Calculated properties

Formula  System  Method  Remark  Result
TiCl4/TiN(111) (Ti-terminated, clean)  non-dissociative adsorption, θ = 1.08 nm⁻²  r2SCAN+rVV10  this method missed its lab check; partly dissociated, with a bond stretched by over 18%; may include a change of the slab's magnetic state; the slab's magnetism is unchecked; the slab's magnetism is probably much exaggerated; at best metastable, as a reacted form is lower in r2SCAN+rVV10  E_slab+ads − E_slab − E_ads,free -5.65 eV
SiO adsorbed on Mo(111)  -  optB88-vdW//rev-vdW-DF2  the same calculation in rev-vdW-DF2 missed its lab check  chemisorption or physisorption energy (negative if bound) -3.96 eV; reaction energy to form it from the gases H2O, SiH4 and H2 -2.73 eV
SiMe3(NEt2) adsorbed on hydroxylated anatase TiO2(001), with 4.7 terminal OH per nm²  non-dissociative adsorption, θ = 0.78 nm⁻²  HSE06-D3//r2SCAN+rVV10  not checked against measurements; the real surface's reconstruction is left out; at best metastable, as a reacted form is lower in r2SCAN+rVV10  E_slab+ads − E_slab − E_ads,free -0.91 eV
TaCl5 adsorbed on bare TiSi2(001), Strukturbericht type C54  non-dissociative adsorption, θ = 0.64 nm⁻²  rev-vdW-DF2  not checked against measurements; the thin slab distorts; the surface is metastable, as it has a lower form; at best metastable, as a reacted form is lower in r2SCAN+rVV10  E_slab+ads − E_slab − E_ads,free -4.85 eV